Calculated properties

1. bare W(110) surface, reaction Hf(OtBu)4 → C16H35HfO4* + H* (by C-H scission; Hf(OtBu)4 = tetrakis(tert-butoxo)hafnium) at a full inhibitor layer of acetylacetone (enol) (bound by Hacac → C5H7O2* + ½ H2; 2.7 per nm²), lateral cell area: 1.48 nm²: rev-vdW-DF2//r2SCAN+rVV10 (remark: not checked against measurements) transition-state energy (relative to the separated reactants) 2.11 eV, activation barrier (from the adsorbed state) 2.83 eV, shift of the transition-state energy by the inhibitor (inhibited less uninhibited surface, each at its best site) 4.34 eV, reaction energy (from the separated reactants to the adsorbed products) 1.91 eV
2. gaseous SH(NEtMe), name: (ethylmethylamido)hydridosulfur: ωB97X-D3(BJ) Hirshfeld charge on the S atom -0.01 e, Hirshfeld charge on the lone H on the central S 0.04 e, Hirshfeld charge on the ethylmethylamido ligand -0.03 e
3. adsorbed AlH2(CH3) on Al-terminated Al3Ti(110): r2SCAN+rVV10//rev-vdW-DF2 (remark: the same calculation in rev-vdW-DF2 missed its lab check) adsorption energy (negative if bound) -2.22 eV, formation energy (against Al(s), CH4(g) and H2(g)) -0.47 eV
4. a-InGaZnO4 cooled at a rate of 3 × 10¹² K/s, In atom (neighbours O at 2.08, 2.08, 2.10, 2.17 and 2.24 Å; nearest metal Zn at 2.89 Å), pristine structure from quench run 1: r2SCAN ΔSCF (remark: not checked against measurements; a learned potential made the glass) core-level In 3d binding-energy shift (relative to its element's mean in the defect-free film) 0.23 eV